Simulation summary

the Bethe-Salpeter equation for an X-ray absorption spectrum (on r²SCAN's bands) predicts that Sm$_{2}$(CN$_{2}$)$_{3}$ [C2/m, no. 12] has a BSE absorption cross-section at the first C K-edge peak of 12.3 Mb. PBEsol gives the (112) surface of CaNiIn4 [Cmcm] (no spin) a vacuum work function of 3.95 eV. r2SCAN gives LaPt2Si [Cmcm] a calculated density of 11.59 g cm⁻³, an energy relative to competing phases of -30 meV per atom, a cohesive energy E$_{c}$ of 6.21 eV per atom and a N(E$_{F}$) of 0.57 per eV per atom. r²SCAN+rVV10 predicts that LaTlSn2 [P4/mmm] has an E$_{p}$,mid/E$_{p}$,max of the three principal plasma energies of 1, a solar absorptance of a flat surface of 27 %, a visible light transmission (VLT) at 200 nm film thickness of 0.00 %, a −Re(ε)/Im(ε) at a wavelength of 555 nm of 0.78, a reflectance at 555 nm of 69 % and a reflectance difference between polarizations at 555 nm of 4 points. r²SCAN with independent particles and HSE06's gap, at long wavelengths gives Zn$_{2}$Te$_{3}$O$_{8}$ [C2/c, no. 15] (gap: HSE06, wavelength: 589, thickness: 500) an independent-particle refractive index in the long-wavelength limit of 1.98 and an IPA birefringence Δn(0) in the static limit of 0.136. r2SCAN gives Cu$_{2}$CdSnSeS$_{3}$ [Cm, no. 8] a calculated energy band gap of 0.22 eV. PBEsol gives Y2Ni3Ir [R-3m] a formation energy per atom of -0.56 eV per atom. r²SCAN+rVV10 gives the (0 0 1) facet of K$_{2}$Pd$_{3}$Se$_{4}$ [Fddd, no. 70] a valence band maximum below the vacuum level of 3.88 eV.